DFT results

When orthorhombic MgCN2 (magnesium carbodiimide) (space group Pnma) is calculated with DFT-r2SCAN, the energy relative to the P63/mmc phase is 29.57 meV per atom.
When hexagonal As1 Pt1 Sr1 (space group P-6m2) is calculated with WC (remark: doubtful: it includes the strain energy of another functional's geometry), the energy relative to the P63/mmc phase is -4.69 meV per atom.
We ran rev-vdW-DF2 on rhombohedral Sc2 Se1 Te1 (space group R-3m) (remark: doubtful: it includes the strain energy of another functional's geometry) and found that its energy relative to the P63/mmc phase is 58.35 meV per atom.
We ran rVV10 on orthorhombic BN (boron nitride) (space group Fmm2) and found that its energy relative to the P63/mmc phase is 1.72 meV per atom.